Formula & Symmetry & System & Method & ΔH$_{f}$ [eV per atom] \\
\hline
W$_{17}$RuSe$_{36}$ & #38 & no spin & HSE06+D3 & -0.59 \\